Computed values

L12 VIr3, substitutional Sn on the vanadium site, sublattice concentration 1/8; r²SCAN; density of states within about 0.4 eV of the Fermi energy: 0.558 states/eV per atom
vacancy-ordered double perovskite K2TiCl6 (111) surface, 5.6 Å thick film; HISS; calculated Eg: 4.30 eV
CrAl2 (Cmcm), neutral Cr vacancy, 48-atom cell; r²SCAN; density of states within about 0.4 eV of the Fermi energy: 0.338 states/eV per atom; spin polarisation in the vicinity of the Fermi level: -2.19 %; net μ_spin per cell: 2.796 Bohr magnetons; highest spin magnetic moment among all atomic sites: 2.524 Bohr magnetons
CoPtSe4, neutral Co-site vacancy in a sheet, supercell size: 36 atoms; HSE; density of states within about 0.4 eV of the Fermi energy: 0.261 states/eV per atom
sphalerite-type CdSe; GGA-PBEsol; a-axis lattice constant: 6.090 Å; crystal density: 5.627 g/cm3; average nearest-neighbour interatomic distance: 2.637 Å; average distance between Se and its 4 nearest neighbours: 2.637 Å; vs measured: a = 6.04 Å (zincblende, 298 K), density = 5.674 g/cm³ (sphalerite)
ZrPtSSe3 (#8), two-dimensional (2D) nanosheet, 2L; HSE06+D3 (remark: doubtful); VBM depth below vacuum: 5.58 eV
Ti6TlSnC2 (#225); LDA; volume: 14.4 Å³/atom
rock-salt SrO, substitutional Ce on the Sr site, sublattice concentration 1/16; HSE (remark: doubtful: the moment doesn't fit the electron count, so bands are partly filled on this k-mesh); calculated largest eigenvalue gap in the neighborhood of the Fermi level: 2.361 eV; calculated E_LUMO − E_HOMO: 0.000 eV; net μ_spin per cell: 1 Bohr magnetons; highest spin magnetic moment among all atomic sites: 0.972 Bohr magnetons; vs measured: undoped SrO (Fm-3m): band gap = 5.77 eV
Nb2GeO6 (#9), substitutional vanadium on the Nb site (site 2 of 2), sublattice concentration 1/8; LDA; calculated largest eigenvalue gap in the neighborhood of the Fermi level: 1.458 eV; calculated E_LUMO − E_HOMO: 1.458 eV
ZrS (100) surface (#129), 16.1 Å thick film; r²SCAN+SOC; density of states within about 0.2 eV of the Fermi energy: 0.500 states/eV per atom
MgZn2SSe2 (#8); DD-r²SCANH; calculated Eg: 3.50 eV
LuTlPo2 (R-3m), (11-20) surface, 13.2 Å film; r²SCAN; electron affinity: 3.23 eV
V2Pt2S3Se5 (Cm), Te substituting for S (site 2 of 3), 1 in 6; LDA (remark: doubtful: the moment doesn't fit the electron count, so bands are partly filled on this k-mesh); net μ_spin per cell: 3.648 Bohr magnetons; highest spin magnetic moment among all atomic sites: 0.991 Bohr magnetons
Sc2NiAg (110) surface (#123), 6.7 Å thick film; r²SCAN+rVV10; γ_surf: 1.45 J/m²
Heusler YAg2In (110) surface, 7.3 Å thick film; GGA-PBEsol; γ_surf: 1.17 J/m²
WMo2CrN4 (#187), substitutional O on the N site (next to 3 Mo and 3 W), sublattice concentration 1/16; r²SCAN+rVV10; density of states within about 0.4 eV of the Fermi energy: 0.549 states/eV per atom